Computed values

low-density a-InGaZnO4 (ρ = 5.53 g/cm³), O atom (neighbours Ga at 1.84 Å (which has 4 O), In at 2.09 Å (5 O), In at 2.10 Å (4 O)), defect-free, quenched sample 3 by r2SCAN ΔSCF (remark: not checked against measurements; a learned potential made the glass) => ΔBE(O 1s) relative to the O mean in the defect-free film 0.49 eV